Calculated properties

| Compound | Space group | Theory | Result |
|---|---|---|---|
| C8H14F2O5 | P-1, #2 | r2SCAN+rVV10 | elastic modulus c24 3.0 GPa; elastic modulus c25 6.2 GPa; elastic modulus c26 9.5 GPa; elastic modulus c34 4.3 GPa; elastic modulus c35 0.5 GPa; elastic modulus c36 1.0 GPa |
| C7H16F3NO3S | P-1, #2 | r2SCAN+rVV10 | elastic modulus c11 17.2 GPa; elastic modulus c12 5.0 GPa; elastic modulus c13 7.1 GPa; elastic modulus c22 21.3 GPa; elastic modulus c23 2.0 GPa; elastic modulus c33 24.8 GPa |
| B2 YIr | Pm-3m, #221 | r2SCAN | elastic modulus c11 180 GPa; elastic modulus c12 115 GPa; elastic modulus c44 58.5 GPa |
| CaCu4Al | Cmmm | r2SCAN | elastic modulus c11 139 GPa; elastic modulus c12 58.2 GPa; elastic modulus c13 77.9 GPa; elastic modulus c22 157 GPa; elastic modulus c23 71.2 GPa; elastic modulus c33 175 GPa |
| C20H20Cl2CoN4O10 | P-1, #2 | r2SCAN+rVV10 | elastic modulus c45 8.2 GPa; elastic modulus c46 3.4 GPa; elastic modulus c56 3.1 GPa |
| Pt3Se4 | Fd-3m, #227 | r2SCAN | elastic modulus c11 159 GPa; elastic modulus c12 97.5 GPa; elastic modulus c44 32.7 GPa |
| CaZn2F6 | P-31m | r2SCAN | elastic modulus c11 135 GPa; elastic modulus c12 74.0 GPa; elastic modulus c13 67.1 GPa; elastic modulus c33 91.7 GPa; elastic modulus c44 44.7 GPa; elastic modulus c15 11.1 GPa |
| YNi2Zn2 | I4/mmm | r2SCAN | elastic modulus c11 152 GPa; elastic modulus c12 72.6 GPa; elastic modulus c13 107 GPa; elastic modulus c33 152 GPa; elastic modulus c44 35.1 GPa; elastic modulus c66 39.7 GPa |
| Y2GeTe4 | C2/m, #12 | r2SCAN+rVV10 | elastic modulus c11 65.8 GPa; elastic modulus c12 24.8 GPa; elastic modulus c13 23.8 GPa; elastic modulus c22 73.6 GPa; elastic modulus c23 23.1 GPa; elastic modulus c33 63.5 GPa |
| Sc3Ir2 | P-3m1 | r2SCAN | elastic modulus c11 181 GPa; elastic modulus c12 97.4 GPa; elastic modulus c13 106 GPa; elastic modulus c33 167 GPa; elastic modulus c44 57.0 GPa; elastic modulus c14 -17.7 GPa |
| Co2PdSe4 | Fd-3m, #227 | r2SCAN | elastic modulus c11 132 GPa; elastic modulus c12 95.4 GPa; elastic modulus c44 36.1 GPa |
| wurtzite magnesium selenide | - | r2SCAN+rVV10 | elastic modulus c11 75.3 GPa; elastic modulus c12 42.8 GPa; elastic modulus c13 36.2 GPa; elastic modulus c33 77.0 GPa; elastic modulus c44 15.4 GPa |
| AlV2F9 | P-3m1 | r2SCAN+U | elastic modulus c11 195 GPa; elastic modulus c12 65.5 GPa; elastic modulus c13 99.8 GPa; elastic modulus c33 163 GPa; elastic modulus c44 97.5 GPa; elastic modulus c14 -46.8 GPa |
| Y2AgZn2 | C2/m, #12 | r2SCAN | elastic modulus c44 33.2 GPa; elastic modulus c55 21.4 GPa; elastic modulus c66 28.3 GPa; elastic modulus c15 1.5 GPa; elastic modulus c25 5.1 GPa; elastic modulus c35 -0.1 GPa |
| KFeF4 | Cmcm | r2SCAN+U | elastic modulus c11 152 GPa; elastic modulus c12 27.8 GPa; elastic modulus c13 25.9 GPa; elastic modulus c22 50.8 GPa; elastic modulus c23 26.7 GPa; elastic modulus c33 135 GPa |
| Y6BiAs5 | C2/m, #12 | r2SCAN+rVV10 | elastic modulus c46 19.4 GPa |
| C18H20N2NiO4 | P-1 | r2SCAN+rVV10 | elastic modulus c44 5.0 GPa; elastic modulus c55 7.4 GPa; elastic modulus c66 8.5 GPa; elastic modulus c14 -0.9 GPa; elastic modulus c15 2.0 GPa; elastic modulus c16 7.2 GPa |
| CoBr2·4H2O | P2_1/c, #14 | r2SCAN+U+rVV10 | elastic modulus c11 47.2 GPa; elastic modulus c12 8.4 GPa; elastic modulus c13 20.7 GPa; elastic modulus c22 25.9 GPa; elastic modulus c23 8.4 GPa; elastic modulus c33 41.3 GPa |
| Sc4AuAl3 | P4/mmm | r2SCAN | elastic modulus c11 106 GPa; elastic modulus c12 82.9 GPa; elastic modulus c13 76.9 GPa; elastic modulus c33 107 GPa; elastic modulus c44 78.6 GPa; elastic modulus c66 77.0 GPa |
| Tl2PbZrS4 | C2/c, #15 | r2SCAN+rVV10 | elastic modulus c46 11.1 GPa |
| Co3(P2O7)2 | P2_1/c, #14 | r2SCAN+U | elastic modulus c11 120 GPa; elastic modulus c12 34.4 GPa; elastic modulus c13 41.1 GPa; elastic modulus c22 107 GPa; elastic modulus c23 34.9 GPa; elastic modulus c33 175 GPa |
| CaZn2Sn2 | C2/m, #12 | r2SCAN | elastic modulus c44 24.2 GPa; elastic modulus c55 29.7 GPa; elastic modulus c66 43.1 GPa; elastic modulus c15 9.3 GPa; elastic modulus c25 -5.6 GPa; elastic modulus c35 -8.3 GPa |
| Ba2Mn2P2N | C2/m | r2SCAN | elastic modulus c44 33.0 GPa; elastic modulus c55 37.6 GPa; elastic modulus c66 41.1 GPa; elastic modulus c15 -2.7 GPa; elastic modulus c25 9.8 GPa; elastic modulus c35 -5.8 GPa |
| RbH2I3O9 | P1, #1 | r2SCAN | elastic modulus c45 -1.3 GPa; elastic modulus c46 1.3 GPa; elastic modulus c56 -0.5 GPa |